amorphous In-Ga-Zn-O (In:Ga:Zn = 1:2:1), O atom (neighbours Ga at 1.82 Å (which has 4 O), In at 2.11 Å (5 O), In at 2.18 Å (5 O); 3.09 Å from the defect) at an O vacancy (charge 0; the missing O was bonded to 2 In and 1 Ga; nearest metals Zn at 1.5 Å, Ga at 1.8 Å, In at 2.2 Å, In at 2.4 Å and In at 3.7 Å); HSE06 ΔSCF on r2SCAN geometries (remark: not checked against measurements; a learned potential made the glass); EB(O 1s) − ⟨EB(O 1s, defect-free film)⟩ 0.02 eV
amorphous HfO2 on monolayer WS2, O atom (bonded to 4 Hf at 2.02 to 2.71 Å; 2.3 Å from the defect's centre; 4.8 Å into the amorphous HfO2 from the interface) at an O vacancy (charge 0; 5.2 Å into the amorphous HfO2 from the interface) in a stack; r2SCAN ΔSCF on HSE06+D3(BJ) geometries (remark: atoms' shifts narrowly missed their lab check; one small model of the interface); O 1s chemical shift from the average binding energy in the bulk-like region of the amorphous HfO2 in the absence of the defect 0.34 eV